DFT results

Formula  Space group  Method  Average Bader charge of Mo [e]  Average Bader charge of Ir [e]  Average Bader charge of B [e]
Mo2Ir3B5  Imm2  DFT-r2SCAN  1.12  -0.48  -0.16